Task: estimate the SevenNet-l3i5 (machine-learned potential) result for CoY4Te3 (space group Cmmm, No. 65).
Answer: lowest zone-centre optic mode frequency (negative when imaginary) 31.16 1/cm

Q: What does GGA-PBEsol give for Al3Co2RhHf3 (space group P-62m, No. 189)?
A: The lowest zone-centre optic mode frequency (negative when imaginary) is 97.86 1/cm.

Task: estimate the SevenNet-l3i5 (machine-learned potential) result for CdBa2Sb2 (space group Cmc2_1, No. 36).
Answer: lowest zone-centre optic mode frequency (negative when imaginary) 32.64 1/cm

Q: What does Stillinger-Weber (force field) give for Hg3SeTe2 (space group I-4m2, No. 119) (at 6 GPa)?
A: The lowest zone-centre optic mode frequency (negative when imaginary) is 43.80 1/cm.

Q: What does MACE-MPA-0+D3(BJ) (machine-learned potential) give for KInC2O6 (space group R-3)?
A: The lowest zone-centre optic mode frequency (negative when imaginary) is 98.75 1/cm.

Q: What does PET-OMat-S (machine-learned potential) give for Zr2N2Te (space group Immm, No. 71)?
A: The lowest zone-centre optic mode frequency (negative when imaginary) is 24.44 1/cm.

Task: estimate the Stillinger-Weber (force field) result for Cd2Hg3S2Te3 (space group Cm).
Answer: lowest zone-centre optic mode frequency (negative when imaginary) 39.41 1/cm

Q: What does PET-MAD-S 1.6 (machine-learned potential) give for K6SrF8 (space group R-3, No. 148)?
A: The lowest zone-centre optic mode frequency (negative when imaginary) is 51.62 1/cm.